Within r2SCAN+rVV10, CdSn2As2 in I41/amd is found to have a redness a* less yellowness b* of 8.0.
Within r2SCAN, Cd9Ru4La11 in Cmmm is found to have a redness a* less yellowness b* of -4.6.
NbZrN2 in P4/mmm was studied in r2SCAN, where its redness a* less yellowness b* equals -15.
La4GeAsTe2 in R-3m was studied in r2SCAN, where its redness a* less yellowness b* equals -5.0.
Within r2SCAN, Co5NbTi4 in P4/mmm is found to have a redness a* less yellowness b* of 5.9.
Within r2SCAN, VO2(B) in C2/m is found to have a redness a* less yellowness b* of 16.5.
Sc3Sn7 in Cmmm was studied in r2SCAN, where its redness a* less yellowness b* equals -1.0.
Within r2SCAN+rVV10, GaHo4Se3 in Pm-3m is found to have a redness a* less yellowness b* of 4.8.
Al6Fe5 in I4/mmm was studied in r2SCAN, where its redness a* less yellowness b* equals -1.3.
Ag5Pd3 in Cmmm was studied in r2SCAN+rVV10, where its redness a* less yellowness b* equals -3.2.
Within r2SCAN, Hf3Sc2Ge4 in P21/c is found to have a redness a* less yellowness b* of -4.4.
HfGe in Pnma was studied in r2SCAN+rVV10, where its redness a* less yellowness b* equals -3.4.